InAuY in P31m, No. 157, Y_In×, 27 atoms per supercell, pure elements as reference | DFT-HSE06 (remark: doubtful: it includes the strain energy of another functional's geometry) | E_form 0.65 eV
Pb8SSe6Te in Cmmm, neutral Te-on-Pb antisite (next to 6 Se), 32-atom cell, from the pure elements | DFT (LDA) (remark: doubtful: it includes the strain energy of another functional's geometry) | E_form 1.97 eV
K2GeCl6 in I4/m, neutral K vacancy, 36-atom cell, from the pure elements | PET-OMat-S (machine-learned potential) | E_form 4.60 eV
Ba2YAuO6 in Fm-3m, neutral O vacancy, 40-atom cell, from the pure elements | DFT (LDA) (remark: doubtful: it includes the strain energy of another functional's geometry) | E_form 2.21 eV
HfZr2Ti3N6 in P2/m, neutral C interstitial, 24-atom cell, from the pure elements | DFT-HSE06 (remark: doubtful: it includes the strain energy of another functional's geometry) | E_form 3.26 eV
GeBiTe3 in P-1, No. 2, F_i×, 30 atoms per supercell, pure elements as reference | r²SCAN+rVV10 | E_form -2.79 eV
Mg14MnBi in P-6m2, neutral Mn interstitial, 32-atom cell, from the pure elements | DFT-PBEsol (remark: doubtful: this method may have relaxed the cell to another structure than the given one) | E_form 1.76 eV
Ga4N3P in I-42m, No. 121, P_N× (site 2 of 2), 32 atoms per supercell, pure elements as reference | DFT-r2SCAN | E_form 1.78 eV
In3CuAg4 in P3m1, No. 156, V_Ag× (site 3 of 4), 32 atoms per supercell, pure elements as reference | DFT-PBEsol (remark: doubtful: the cell's symmetry or starting geometry may have kept it from a lower structure) | E_form 0.85 eV
PtIr2Zr in P4/mmm, No. 123, V_Ir×, 32 atoms per supercell, pure elements as reference | DFT-r2SCAN | E_form 2.27 eV
SnSi10C in Pm, No. 6, V_Si× (site 7 of 10), 48 atoms per supercell, pure elements as reference | DFT-r2SCAN | E_form 3.73 eV
MgHgZnSe3 in P3m1, neutral F interstitial, 24-atom cell, from the pure elements | DFT (LDA) | E_form -2.97 eV
ordered Mg0.2Cd0.8S0.6Se0.4 in P1, No. 1, Mg_Cd× (next to 3 S and 1 Se), 30 atoms per supercell, pure elements as reference | DFT-HSE06 (remark: doubtful: it includes the strain energy of another functional's geometry) | E_form -1.54 eV
Hg7Se3Te4 in Cm, No. 8, V_Hg× (site 4 of 7), 42 atoms per supercell, pure elements as reference | WC (remark: doubtful: it includes the strain energy of another functional's geometry) | E_form 1.77 eV
Pb2SeTe in P4/nmm, neutral Te-on-Se antisite, 32-atom cell, from the pure elements | DFT-r2SCAN | E_form 0.30 eV
Cd3Zn5Se8 in Pmm2, neutral Cd-on-Zn antisite (site 1 of 5), 32-atom cell, from the pure elements | DFT-PBEsol | E_form 0.24 eV